Calculated properties

KGeO3 (P4mm) | r²SCAN-L | calculated band gap 0.0 eV
ordered Ca2ZnSb0.5As0.5Bi (Cm) | evGW0@r²SCAN | calculated band gap 0.9 eV
Zn2AlPN4 (I-4) | HSEsol | calculated band gap 4.4 eV
ordered MoS0.5Se0.5Te (R3m), +1.2% biaxial strain parallel to (0001) | rev-vdW-DF2 | calculated band gap 0.3 eV
Ba2Au2Sn (C2/m) | r²SCAN+D3(BJ) | calculated band gap 0.0 eV
Ta2Ru (P4/mmm) | HSE12 | calculated band gap 0.0 eV
VSTe (P3m1) | HISS | calculated band gap 0.0 eV
Ag5Sn (R32) | HSE12s | calculated band gap 0.0 eV